Calculated properties

Calculations on CuCr2O4 (I41/amd) with HSE06, harmonic yield a centroid of the O partial phonon DOS (HSE06) of 494 cm-1.